Computed values

## intermetallic Ru2Co3NiAl6 (Pmmm, orthorhombic), Ni_Al (q = 0) (next to 6 Al, 4 Co, 2 Ni and 2 Ru), 24-atom supercell, referenced to the pure elements
BEEF-vdW results
remark: doubtful: it includes the strain energy of another functional's geometry
defect formation enthalpy ΔHf: 1.67 eV

## TaMoC2 (P-6), neutral Mo vacancy (3-fold site), 36-atom cell, from the pure elements
DFT (r2SCAN) results
defect formation enthalpy ΔHf: 3.97 eV

## thallium zirconium sulfide (Tl2ZrS3) (P21/m, monoclinic), V_S (q = 0) (3-fold site), 24-atom supercell, referenced to the pure elements
r2SCAN-L results
remark: doubtful: it includes the strain energy of another functional's geometry
defect formation enthalpy ΔHf: 3.72 eV

## thallium zinc chloride (TlZnCl3) (C2/m, monoclinic), V_Cl (q = 0) (1-fold site), 30-atom supercell, referenced to the pure elements
DFT (LDA) results
remark: doubtful: it includes the strain energy of another functional's geometry
defect formation enthalpy ΔHf: 3.78 eV

## intermetallic YSc2Pt9 (P4/mmm, tetragonal), V_Sc (q = 0), 24-atom supercell, referenced to the pure elements
MACE-MPA-0 (machine-learned potential) results
defect formation enthalpy ΔHf: 5.05 eV

## intermetallic Ca2Au3InAl4 (P-4m2, tetragonal), In_Au (q = 0) (4-fold site), 30-atom supercell, referenced to the pure elements
hybrid DFT (HSE06) results
remark: doubtful: it includes the strain energy of another functional's geometry
defect formation enthalpy ΔHf: 0.73 eV

## Pb8S7Se (Cmmm, orthorhombic), Pb_i (q = 0), 32-atom supercell, referenced to the pure elements
DFT (r2SCAN) results
remark: doubtful: it includes the strain energy of another functional's geometry
defect formation enthalpy ΔHf: 3.57 eV

## francium lithium indium chloride (Fr2LiInCl6) (Fm-3m, cubic), V_Li (q = 0), 40-atom supercell, referenced to the pure elements
r2SCAN+D4 results
defect formation enthalpy ΔHf: 4.78 eV